Q: What does r2SCAN+SOC give for VTa2C3 [P4/mmm]?
A: The DOS within ~0.4 eV of E_F is 0.421 states/eV per atom.

Task: estimate the optB86b-vdW result for AgGeSiAs2P [P1].
Answer: DOS within ~0.4 eV of E_F 0.188 states/eV per atom

Q: What does GGA-PBEsol give for Au4Sc3Zr [I4mm]?
A: The DOS within ~0.4 eV of E_F is 0.997 states/eV per atom and the maximum zone-centre vibrational frequency of the computational cell is 222.0 1/cm.

Task: estimate the rVV10 result for NbHfZr2Se8 [C2/m].
Answer: DOS within ~0.4 eV of E_F 0.372 states/eV per atom, G_Hill 23.89 GPa, modulus of elasticity (Hill average) 59.06 GPa, maximum zone-centre vibrational frequency of the computational cell 244.8 1/cm, mixing energy relative to ZrNbSe4 and ZrHfSe4 in the P2/m structure 10.03 meV/atom and polycrystalline Poisson's ratio ν (Hill average) 0.236

Task: estimate the HSE12s result for Pd5NiHf3Mg3 [Cmm2] (at a pressure of 8 GPa).
Answer: DOS within ~0.4 eV of E_F 0.448 states/eV per atom

Q: What does HSE give for PdPt4W [Pmmm]?
A: The DOS within ~0.4 eV of E_F is 0.602 states/eV per atom.

Q: What does optPBE-vdW give for LaMg2As2 [C2/m]?
A: The DOS within ~0.4 eV of E_F is 0.414 states/eV per atom.

Q: What does GAM give for PtRhCo8 [P4/m]?
A: The DOS within ~0.4 eV of E_F is 1.164 states/eV per atom, the spin polarization near the Fermi level is -74.96 %, the highest spin moment of any atom is 1.928 Bohr magnetons and the mixing energy relative to Co4Pt and Co4Rh in the I4/m structure is 0.987 meV/atom.

Q: What does DFT-LDA give for Pb3Nb2TiMg6 [C2/m]?
A: The DOS within ~0.4 eV of E_F is 0.735 states/eV per atom.

Task: estimate the r²SCAN result for PbCdAg2O4 [I-42m].
Answer: DOS within ~0.4 eV of E_F 0.424 states/eV per atom

Task: estimate the GGA-PBEsol result for Au8Pt2NbTa [C2/m] (with the lattice vectors of TaNbPt2Pd8).
Answer: DOS within ~0.4 eV of E_F 0.639 states/eV per atom

Q: What does DFT-LDA give for B7AlN4P4 [P3m1]?
A: The DOS within ~0.4 eV of E_F is 0.026 states/eV per atom.